First-principles data

Task: estimate the r²SCAN result for CeCuAl (space group P$\bar{6}$2m).
Answer: density 6.34 g/cm³

Q: What does r²SCAN give for Ba4Au (space group I41/amd)?
A: The density is 4.63 g/cm³.

Task: estimate the r2SCAN+rVV10 result for Na$_{2}$UPuSe$_{4}$ (space group P2/m).
Answer: density 6.63 g/cm³

Q: What does r²SCAN give for URuGa (space group P$\bar{6}$2m)?
A: The density is 12.4 g/cm³.

Q: What does r²SCAN give for VCrPd4 (space group P4/mmm)?
A: The density is 10.2 g/cm³.

Task: estimate the r²SCAN result for Ba$_{2}$Au$_{7}$Ga (space group P$\bar{4}$m2).
Answer: density 11.8 g/cm³

Q: What does r2SCAN+rVV10 give for SrCuBi2 (space group P4/nmm)?
A: The density is 8.56 g/cm³.

Task: estimate the r2SCAN+U result for CeClF$_{2}$ (space group Cmcm).
Answer: density 4.85 g/cm³

Q: What does r²SCAN give for NiAs2O (space group P21/m) (remark: elastically unstable)?
A: The density is 5.01 g/cm³.

Task: estimate the r2SCAN+rVV10 result for CsNaZnS$_{2}$ (space group C2/c) (remark: elastically unstable).
Answer: density 3.68 g/cm³

Task: estimate the r²SCAN result for Sc8Sn (space group I4/mmm).
Answer: density 3.64 g/cm³

Task: estimate the r²SCAN result for La$_{2}$Ni$_{3}$ZnSb$_{4}$ (space group P$\bar{4}$m2).
Answer: density 7.97 g/cm³

Q: What does r²SCAN give for La$_{8}$Pd$_{5}$Au (space group I$\bar{4}$)?
A: The density is 7.78 g/cm³.

Q: What does r2SCAN+U+rVV10 give for Cs$_{3}$Ti$_{2}$Cl$_{9}$ (space group P6$_{3}$/mmc)?
A: The density is 3.35 g/cm³.

Q: What does r²SCAN give for Mg$_{2}$NiCr$_{3}$S$_{8}$ (space group R$\bar{3}$m)?
A: The density is 3.34 g/cm³.

Task: estimate the r²SCAN result for InMo$_{4}$Se$_{8}$ (space group F$\bar{4}$3m).
Answer: density 6.69 g/cm³

Q: What does r²SCAN give for Pd$_{2}$Bi (space group Cmcm)?
A: The density is 12.5 g/cm³.

Q: What does r2SCAN+U give for Ca$_{2}$CrNbO$_{6}$ (space group I4/m)?
A: The density is 4.62 g/cm³.

Task: estimate the r²SCAN result for tetragonal USi$_{2}$.
Answer: density 8.71 g/cm³
Experimentally, USi2 (I41/amd) has a density of 8.98 g/cm³ (α (θ), tetragonal).

Q: What does r²SCAN give for Pt$_{6}$AlGe (space group I$\bar{4}$2m)?
A: The density is 17.6 g/cm³.

Task: estimate the r²SCAN result for LaCoAs$_{2}$ (space group P4/nmm).
Answer: density 7.12 g/cm³

Task: estimate the r²SCAN result for TlFePuO$_{6}$ (space group P$\bar{3}$1c).
Answer: density 8.55 g/cm³

Q: What does r²SCAN give for Sc$_{2}$AgAu$_{2}$Zn$_{3}$ (space group P$\bar{4}$m2)?
A: The density is 9.65 g/cm³.

Q: What does r²SCAN give for VO$_{2}$F (space group P2$_{1}$2$_{1}$2$_{1}$)?
A: The density is 3.15 g/cm³.

Task: estimate the r2SCAN+rVV10 result for MgAl2H8 (space group P-3m1).
Answer: density 1.07 g/cm³
As measured, it has a density of 1.1 g/cm³.

Task: estimate the r²SCAN result for LaMg2AuIn (space group I4mm) (remark: elastically unstable).
Answer: density 6.65 g/cm³

Task: estimate the r²SCAN result for Mg2CoIn3 (space group P63/mmc).
Answer: density 6.01 g/cm³

Q: What does r2SCAN+rVV10 give for Ba2Ag4SnBi3 (space group P-4m2)?
A: The density is 8.55 g/cm³.

Task: estimate the r²SCAN result for Ba$_{8}$Au$_{5}$F (space group I$\bar{4}$).
Answer: density 5.93 g/cm³

Q: What does r²SCAN give for MgTi (space group P4/nmm)?
A: The density is 3.08 g/cm³.

Task: estimate the r2SCAN+rVV10 result for GaTi$_{4}$Te$_{8}$ (space group F$\bar{4}$3m).
Answer: density 5.99 g/cm³

Q: What does r²SCAN give for LaAg$_{4}$Sn (space group F$\bar{4}$3m) (remark: elastically unstable)?
A: The density is 8.85 g/cm³.